First-principles data

r²SCAN+rVV10 predicts that KNa3Be2I8 in Pmc21 has a shear modulus of elasticity of 4.6 GPa and a modulus of elasticity of 12.4 GPa.
r²SCAN's bands with HSE06's correction to the gap (with spin-orbit coupling) predicts that MgGa2Te4 in P-42m (temperature: 300, carriers: electrons, doping: 19) has a calculated Eg^SOC of 1.25 eV.
r2SCAN gives Pt4In4Al in R-3m a ΔHf of -0.61 eV/atom.
r2SCAN predicts that LiCa3SnSb in Pmc21 has an average volume per atom of 28.6 A^3/atom.
r2SCAN predicts that Ba2Ca(BO3)2 in C2/m has a crystal density of 4.72 g cm⁻³, a formation energy with respect to competing phases of -35 meV per atom and an E_coh of 6.34 eV/atom.
r2SCAN gives KZrO2 in R-3m a spectral width of the transparent region above the lowest plasmon frequency of 2.81 eV, an energy width of the hyperbolic regime of 1.73 eV, a metric chroma (C*) of 40, a perceptual lightness L* of 69, an a* (CIE 1976 L*a*b*) of 7 and a b* color value (+ yellow, − blue) of 39.
r²SCAN+rVV10 predicts that hexagonal gallium(II) sulfide has a largest principal effective mass of holes of 2.49 m_e, a splitting between the top two valence bands at the VBM of 1.39 eV, a minimum CB to CB+1 separation ΔE_min around the CBM of 0.23 eV, a minimum energy spacing between the highest and second-highest valence bands near the band edge of 1.01 eV and a hole effective mass averaged in the layer plane of 2.49 m_e.
r2SCAN gives WMnP2 in P63/mmc an rms group velocity of electrons at the Fermi energy of 3.31 10⁵ m/s.
r2SCAN predicts that NaScS2 in P63/mmc has a ΔHf of -2.00 eV/atom.
PBEsol gives PtPb in P63/mmc a resistivity of a square wire of width 8 nm at 300 K of 23.5 μΩ·cm.
strained cells' levels (r²SCAN, without spin-orbit coupling) predicts that Ge2AsP3 in Pnma (temperature: 300, bands: hse06, carriers: holes, doping: 19) has a hole deformation potential Ξh of 2.4 eV.
DD-r²SCANH with spin-orbit coupling gives CuZn2GaS4 in P-42m a calculated band gap Eg of 2.58 eV.
r2SCAN gives CaZn(SCN)4 in C2 an average volume per atom of 20.0 A^3/atom.
r2SCAN predicts that Li2SnAs2 in Cmc21 has a magnetic moment of 0.00 μB per atom.
r²SCAN+rVV10, averaged at 300 K gives CaMgTe2 in R-3m an average effective mass of holes of 0.57 m_e.
HSE06 gives CsTaB2O6 in Cm a calculated direct gap Eg^dir of 5.34 eV.